Computed values

an N vacancy with added 2 H near the interface of Si3N4 on Si(001), 3.7 Å into the amorphous Si3N4 from interface 1 by hybrid DFT (HSE06) (remark: one site in one model; the defect moves or rebonds away from this site; not checked against measurements) -> binding energy (positive if bound) relative to 2 separate atoms of interstitial H 4.3 Å into the amorphous Si3N4 (Fermi level at the CBM of Si) 1.40 eV